DFT results

Q: What does DFT (LDA) give for Ti-alloyed polar Pca2₁ HfO2 with Ti on 12.5% of cation sites (coherently strained (111) film, -2% biaxial, disorder represented by one Hf28Ti4O64 quasirandom cell, single ferroelectric domain, 1-axis long, 3-axis parallel to the fluorite-referenced polarization) (remark: not checked against measurements)?
A: The d33,f along the film normal is -1.87 pm/V.

Task: estimate the DFT-PBEsol result for Pca2₁ Hf0.5Zr0.5O2 with 6.25% Gd on cation sites, compensated by vacancies on 1.56% of O sites (coherently strained (111) film, +2% biaxial, disorder represented by one Hf15Zr15Gd2O63 quasirandom cell, single ferroelectric domain, 1-axis long, 3-axis parallel to the fluorite-referenced polarization) (remark: not checked against measurements).
Answer: d33,f along the film normal 0.25 pm/V

Task: estimate the DFT (LDA) result for polar Pca2₁ orthorhombic HfO2 ((101) layer strained biaxially by +1%, no domain walls, long axis as 1 and polarization direction as 3, fluorite taken as the nonpolar reference) (remark: not checked against measurements).
Answer: d33,f along the film normal -2.45 pm/V

Q: What does DFT-PBEsol give for Ce-alloyed polar Pca2₁ HfO2 with Ce on 6.25% of cation sites (coherently strained (111) film, +1% biaxial, disorder represented by one Hf30Ce2O64 quasirandom cell, single ferroelectric domain, 1-axis long, 3-axis parallel to the fluorite-referenced polarization) (remark: not checked against measurements)?
A: The d33,f along the film normal is -1.78 pm/V.

Q: What does DFT-PBEsol give for wurtzite-structure GaN containing 8.33 at.% zinc and 8.33 at.% silicon relative to total cations ((0001)-oriented film at 0% biaxial strain, single Ga40Zn4Si4N48 special quasirandom structure, monodomain) (remark: the same calculation in r2SCAN+rVV10 missed its lab check)?
A: The d33,f along the film normal is 1.91 pm/V.

Task: estimate the DFT-PBEsol result for polar orthorhombic (Pca21) Hf0.5Zr0.5O2 with La on 6.25% of the cation sites and P on 6.25% of the cation sites (fully relaxed, one Hf14Zr14La2P2O64 special quasirandom structure (SQS), single-domain, x_1 along the long axis and x_3 along P, with P referenced to fluorite) (remark: not checked against measurements; the polar phase is strongly distorted; a more distorted form of the stress-free polar phase is lower; functionals disagree widely).
Answer: d33,f of a substrate-clamped film along the c axis -6.38 pm/V

Q: What does DFT-PBEsol give for Pca2₁ Hf0.5Zr0.5O2 with 6.25% La on cation sites, compensated by vacancies on 1.56% of O sites (coherently strained (001) film, -2% biaxial, disorder represented by one Hf15Zr15La2O63 quasirandom cell, single ferroelectric domain, 1-axis long, 3-axis parallel to the fluorite-referenced polarization) (remark: not checked against measurements; functionals disagree widely)?
A: The d33,f along the film normal is -2.58 pm/V.

Q: What does r2SCAN+rVV10 give for wurtzite-structure AlN containing 16.7 at.% magnesium and 16.7 at.% zirconium relative to total cations ((0001)-oriented film at -2% biaxial strain, single Al32Mg8Zr8N48 special quasirandom structure, monodomain) (remark: this method missed its lab check)?
A: The d33,f along the film normal is 6.36 pm/V.

Task: estimate the r2SCAN+rVV10 result for Pca2₁ HfO2 with 3.12% Sr on cation sites, compensated by vacancies on 1.56% of O sites (coherently strained (111) film, +1% biaxial, disorder represented by one Hf31SrO63 quasirandom cell, single ferroelectric domain, 1-axis long, 3-axis parallel to the fluorite-referenced polarization) (remark: not checked against measurements).
Answer: d33,f along the film normal -1.81 pm/V

Task: estimate the DFT-r2SCAN result for polar orthorhombic (Pca21) HfO2 with Sr on 6.25% of the cation sites and compensating vacancies on 3.12% of the O sites ((001) film at 0% biaxial strain, one quasi-random Hf30Sr2O62 cell, single domain, axis 1 the long one and 3 along the polarization as counted from fluorite) (remark: not checked against measurements).
Answer: d33,f along the film normal -3.47 pm/V

Task: estimate the r2SCAN+rVV10 result for polar orthorhombic (Pca21) ZrO2 with Mg on 3.12% of the cation sites and compensating vacancies on 1.56% of the O sites ((111) film at +1% biaxial strain, one quasi-random Zr31MgO63 cell, single domain, axis 1 the long one and 3 along the polarization as counted from fluorite) (remark: not checked against measurements).
Answer: d33,f along the film normal -1.01 pm/V

Q: What does DFT (LDA) give for polar orthorhombic (Pca21) HfO2 with La on 6.25% of the cation sites and compensating vacancies on 1.56% of the O sites ((111) film at -1% biaxial strain, one quasi-random Hf30La2O63 cell, single domain, axis 1 the long one and 3 along the polarization as counted from fluorite) (remark: not checked against measurements)?
A: The d33,f along the film normal is -3.08 pm/V.

Q: What does r2SCAN+rVV10 give for polar Pca2₁ orthorhombic Hf0.5Zr0.5O2 (coherently strained (101) film, -3% biaxial, disorder represented by one Hf16Zr16O64 quasirandom cell, single ferroelectric domain, 1-axis long, 3-axis parallel to the fluorite-referenced polarization) (remark: not checked against measurements)?
A: The d33,f along the film normal is -6.91 pm/V.

Q: What does r2SCAN+rVV10 give for wurtzite-structure AlN containing 16.7 at.% magnesium and 16.7 at.% hafnium relative to total cations ((0001)-oriented film at -1% biaxial strain, single Al32Mg8Hf8N48 special quasirandom structure, monodomain) (remark: this method missed its lab check)?
A: The d33,f along the film normal is 7.96 pm/V.

Task: estimate the DFT-r2SCAN result for wurtzite GaN with Sc on 41.7% of the cation sites ((0001) film at +3% biaxial strain, one quasi-random Ga28Sc20N48 cell, single domain) (remark: the same calculation in r2SCAN+rVV10 missed its lab check).
Answer: d33,f along the film normal 22.75 pm/V

Q: What does DFT-PBEsol give for wz-GaN with a cation-site La concentration of 8.33% ((0001)-oriented film at +1% biaxial strain, single Ga44La4N48 special quasirandom structure, monodomain) (remark: the same calculation in r2SCAN+rVV10 missed its lab check)?
A: The d33,f along the film normal is 3.47 pm/V.

Q: What does DFT (LDA) give for Ge-alloyed polar Pca2₁ ZrO2 with Ge on 6.25% of cation sites (coherently strained (001) film, -3% biaxial, disorder represented by one Zr30Ge2O64 quasirandom cell, single ferroelectric domain, 1-axis long, 3-axis parallel to the fluorite-referenced polarization) (remark: not checked against measurements)?
A: The d33,f along the film normal is -2.75 pm/V.

Q: What does r2SCAN+rVV10 give for wurtzite-structure AlN containing 25 at.% magnesium and 25 at.% hafnium relative to total cations (zero external stress, random alloy modelled by one Al24Mg12Hf12N48 SQS, no domain walls) (remark: this method missed its lab check)?
A: The d33,f of a substrate-clamped film along the c axis is 20.92 pm/V.

Q: What does DFT-r2SCAN give for Ti-alloyed polar Pca2₁ ZrO2 with Ti on 6.25% of cation sites (coherently strained (001) film, +1% biaxial, disorder represented by one Zr30Ti2O64 quasirandom cell, single ferroelectric domain, 1-axis long, 3-axis parallel to the fluorite-referenced polarization) (remark: not checked against measurements)?
A: The d33,f along the film normal is -5.49 pm/V.

Task: estimate the DFT-r2SCAN result for Pca2₁ Hf0.5Zr0.5O2 with 12.5% Y on cation sites, compensated by vacancies on 3.12% of O sites (coherently strained (111) film, -2% biaxial, disorder represented by one Hf14Zr14Y4O62 quasirandom cell, single ferroelectric domain, 1-axis long, 3-axis parallel to the fluorite-referenced polarization) (remark: not checked against measurements).
Answer: d33,f along the film normal -2.57 pm/V

Q: What does DFT-r2SCAN give for Pca2₁ Hf0.5Zr0.5O2 with 12.5% Gd on cation sites, compensated by vacancies on 3.12% of O sites (coherently strained (111) film, +2% biaxial, disorder represented by one Hf14Zr14Gd4O62 quasirandom cell, single ferroelectric domain, 1-axis long, 3-axis parallel to the fluorite-referenced polarization) (remark: not checked against measurements; the polar phase is strongly distorted; functionals disagree widely)?
A: The d33,f along the film normal is 9.49 pm/V.

Q: What does DFT-PBEsol give for Pca2₁ Hf0.5Zr0.5O2 with 3.12% Mg on cation sites, compensated by vacancies on 1.56% of O sites (coherently strained (111) film, +3% biaxial, disorder represented by one Zr16Hf15MgO63 quasirandom cell, single ferroelectric domain, 1-axis long, 3-axis parallel to the fluorite-referenced polarization) (remark: not checked against measurements)?
A: The d33,f along the film normal is 5.06 pm/V.

Q: What does DFT-r2SCAN give for wurtzite-structure AlN containing 16.7 at.% zinc and 16.7 at.% zirconium relative to total cations ((0001)-oriented film at +3% biaxial strain, single Al32Zn8Zr8N48 special quasirandom structure, monodomain) (remark: the same calculation in r2SCAN+rVV10 missed its lab check)?
A: The d33,f along the film normal is 13.89 pm/V.

Task: estimate the r2SCAN+rVV10 result for wz-ZnO with a cation-site Ca concentration of 8.33% ((0001)-oriented film at +1% biaxial strain, single Zn44Ca4O48 special quasirandom structure, monodomain) (remark: this method missed its lab check).
Answer: d33,f along the film normal 10.11 pm/V